DFT (PBEsol) gives L12 Co₃Nb a cell length a of 3.590 Å, a crystal density of 9.676 g/cc, a mean NN distance of 2.539 Å and a separation of the closest pair of atoms of 2.539 Å.
PBE+D3(BJ) predicts that a neutral Se vacancy in SiSe2 [Ibam] (36-atom cell) has a mean outward relaxation of the nearest neighbours around the defect of -0.053 Å and a maximum host-atom displacement of 0.351 Å.
DFT (PBEsol) predicts that NiCo₃(110) surface [P4/mmm, no. 123] (film thickness 3.4 Å) has a density of states within about 0.2 eV of the Fermi energy of 1.251 states/eV per atom, a spin polarization P close to the Fermi level of -66.19 % and a largest local magnetic moment (spin contribution) of 1.809 μ_B.
DFT-LDA gives ZrGeSi2N4O2 [P1] a mean atomic volume of 13.4 Å³/atom.
HSE06 hybrid DFT predicts that ZrTiS4 [P-3m1] has a calculated maximum gap around the Fermi energy of 0.754 eV and a calculated HOMO-LUMO energy gap ΔEHL of 0.754 eV.
RPBE predicts that a Li_Zn center (site 1 of 2) in Ga₂Zn₃Ag₃ [Amm2, no. 38] (1 out of 12) has a density of states within about 0.4 eV of the Fermi energy of 0.253 states/eV per atom.
DFT (PBE) gives an O_N center in ZnHf₃N [Cmcm, no. 63] (1 out of 6) a substitution energy of -1.30 eV.
DFT (PBEsol) predicts that a neutral V_S center in manganese disulfide (MnS₂) [Pa-3, no. 205] (24-atom simulation cell) has a mean outward relaxation of the nearest neighbours around the defect of 0.021 Å and a maximum host-atom displacement of 0.141 Å.